* B diffusion along the [1-210] symmetric tilt boundary with a (10-12) boundary plane in hcp Ru: DFT (r2SCAN) (remark: this method missed its lab check) energy change on segregation from the lowest-energy site in bulk Ru (negative if energetically favourable) -0.96 eV
* palladium diffusion along the CSL heterointerface of Ru(0001) and Ti-terminated TiN(111), matched at 16:13 surface cells, rotated by 13.9°, TiN strained by 0.3% and 0.3%: DFT (r2SCAN) (remark: this method missed its lab check; an idealized interface) energy change on segregation from the lowest-energy site in bulk Ru (negative if energetically favourable) -0.61 eV